First-principles data

Compound & Space group & System & Functional & Remark & Result & experiment \\
\hline
Be₆CdHgSe₈ & #216 & on the lattice of Be6CdHgS8 & r²SCAN & - & calculated smallest direct gap 2.428 eV & - \\
Ge₂Zr & #191 & - & HSE & - & calculated band gap 0.00 eV & Ge2Zr (oC12 (ZrSi2), Cmcm): band gap = 0 eV (a metal, no gap) \\
Au₂Co₂O₆Te & #12 & +4.5% biaxial strain in the (010) plane & PBEsol+DMFT & - & calculated band gap 0.28 eV & - \\
PbS₂Se₂W & #156 & - & SCAN & - & calculated band gap 0.00 eV & - \\
BGaZr₂ & #166 & - & PBEsol+SOC & - & density of states within about 0.2 eV of the Fermi level 0.465 states/eV per atom; mean Fermi velocity 4.582 10⁵ m/s & - \\
Ge₂Mg₄NiPd & #187 & - & SG4 & - & density of states within about 0.2 eV of the Fermi level 0.299 states/eV per atom & - \\
MoS₅Se₃W₂Zr & #6 & +1% uniaxial strain along [100], other dimensions held & GAM & - & density of states within about 0.4 eV of the Fermi level 0.297 states/eV per atom & - \\
Ge₂Ta₂W & #127 & +3% biaxial strain in the (001) plane & mBEEF & - & density of states within about 0.2 eV of the Fermi level 0.591 states/eV per atom & - \\
GeLi₂Se₃ & #8 & - & MACE-MPA-0 (machine-learned potential) & - & energy of formation -0.70 eV per atom & - \\
Al3PAs2 & I-4m2 & - & DFT-LDA & - & calculated smallest direct gap 1.789 eV & - \\
Ba₂OPSbZn₂ & #8 & - & SevenNet-0+D3(BJ) (machine-learned potential) & doubtful: it relaxed to a cell whose proportions differ from the given one's by over 8% & shear modulus (Hill average) 15.91 GPa; Young's modulus (Hill average) 42.37 GPa; Poisson's ratio (Hill average) 0.332; longitudinal speed of sound in a polycrystal 3.339 km/s; transverse speed of sound in a polycrystal 1.676 km/s; elastic Debye temperature 193.9 K & - \\
Pt₄S₇Se₃Zr & #156 & +1.6% biaxial strain in the (0001) plane & revTPSS & - & calculated band gap 0.00 eV & - \\